{"compound": "Al2InGaSb4", "space_group": "P-42m", "method": "mBJ", "electron band mass [m0]": 0.16}
{"compound": "ordered Hf₀.₈Ti₀.₂S₂", "space_group": "P-1", "system": "point defect V(S)× (site 2 of 5), cell size N_atoms = 30", "method": "LDA", "net μ_spin per cell [Bohr magnetons]": 0.001, "maximum atom-resolved spin moment [Bohr magnetons]": 0.000}
{"compound": "Hf2ZrS5Se", "space_group": "P3m1", "method": "PBE+D3(BJ)", "E_f [eV per atom]": -1.62}
{"compound": "Hf₂Au", "system": "(001) slab, with a thickness of about 12 Å", "method": "PBE", "WF [eV]": 4.13}
{"compound": "wolframite InTaO4", "space_group": "P2/c", "system": "(001) surface, 7.8 Å film", "method": "r²SCAN", "⟨d_NN⟩ [angstrom]": 1.931, "vertical distance between the film's topmost and bottommost nuclei [angstrom]": 6.855, "separation of the closest pair of atoms [angstrom]": 1.820}
{"compound": "Mg2Cd2ZnTe5", "space_group": "Cm", "system": "neutral Cd vacancy (site 1 of 2), 30-atom cell, from the pure elements", "method": "PBEsol", "remark": "doubtful", "E_form [eV]": 2.72}
{"compound": "delta-tungsten mononitride", "space_group": "P-6m2", "method": "PBE", "E_f [eV per atom]": -0.07, "measured": "formation enthalpy -24.5 kJ/mol (δ, WC-type, 298 K)"}
{"compound": "Be₂LaYO₅", "space_group": "Cc", "method": "PBE", "remark": "doubtful", "electron band mass [m0]": 2.32}
{"compound": "NiCoSi₄(11-20) surface", "space_group": "R-3m", "system": "7.6 Å thick film", "method": "PBE", "WF [eV]": 4.94}
{"compound": "titanium dioxide-B(001) surface", "system": "18.8 Å thick film", "method": "Buckingham (force field)", "γ_surf [J m⁻²]": 1.04, "measured": "TiO2 (rutile, P42/mnm): mean surface energy 2.2 J/m² (surface enthalpy)"}
{"compound": "lithium iodate (LiIO₃)", "space_group": "P6₃", "system": "point defect V(Li)×, 30 atoms per supercell, pure elements as reference", "method": "PET-OMat-S (machine-learned potential)", "E_form [eV]": 4.33}
{"compound": "ordered Hg₀.₈Zn₀.₂Se(11-20) surface", "space_group": "R3m", "system": "6.4 Å thick film", "method": "RPBE", "valence band maximum below the vacuum level [eV]": 5.11}
{"compound": "MgPb(001) surface", "space_group": "C2/m", "system": "5.4 Å thick film", "method": "PBE", "γ_surf [J m⁻²]": 0.36}
{"compound": "SnSi₅C₆", "space_group": "R3", "system": "point defect N(C) (site 4 of 4), site fraction 1/12", "method": "PET-OMAD-S+D3(BJ) (machine-learned potential)", "substitution energy [eV]": -1.02}
{"compound": "NbW₃Se₈", "space_group": "Pmm2", "system": "point defect V(Se)× (site 1 of 4), 24 atoms per supercell, pure elements as reference", "method": "PET-MAD-S 1.6 (machine-learned potential)", "remark": "doubtful: it includes the strain energy of another functional's geometry", "E_form [eV]": 3.35}
{"compound": "Sc3AlN4", "space_group": "Cmmm", "system": "neutral Al vacancy, 32-atom cell", "method": "AM05", "remark": "doubtful: the moment doesn't fit the electron count, so bands are partly filled on this k-mesh", "net μ_spin per cell [Bohr magnetons]": 0.787, "maximum atom-resolved spin moment [Bohr magnetons]": 0.106}